In2PSb (P3m1), (11-20) surface, 13.3 Å film | r2SCAN meta-GGA | electron affinity: 4.14 eV
ordered Sc₀.₅Al₀.₅N(110) surface (P4/mmm, tetragonal), 4.3-Å-thick slab | DFT (PBE) | electron affinity: 2.51 eV
GeSi5N8 (Pm) | HSE06@PBE | theoretical widest gap near the Fermi level: 5.603 eV | theoretical gap between filled and empty levels: 5.603 eV
Ta₃GeSi₅, (001) thin film, thickness ≈ 13 Å, indexed as {0001} in the underlying hexagonal cell, Ga substituted for the outermost Si | DFT (PBE) | work function: 4.07 eV
BaCd2CTe (P3m1), (11-20) surface, 4.4 Å film | DFT (PBEsol) | electron affinity: 2.78 eV
PtSeTe (P3m1, trigonal), nanosheet, 2L | rev-vdW-DF2 (remark: doubtful) | work function: 5.14 eV
manganese thiogallate (MnGa₂S₄), substitutional Bi impurity at the Mn site (Bi(Mn)) in a sheet, 1 out of 4 | DFT (PBE) | density of states within about 0.4 eV of the Fermi level: 0.273 states/eV per atom | spin polarisation near the Fermi level: 5.72 % | net spin moment of the cell: 13.63 μB | largest spin moment on one atom: 3.940 μB
ScTaReZn (F4̄3m, cubic), neutral Zn vacancy (V(Zn)), supercell size: 32 atoms, reference: pure elements | MACE-MPA-0 (machine-learned potential) | defect formation energy: 1.49 eV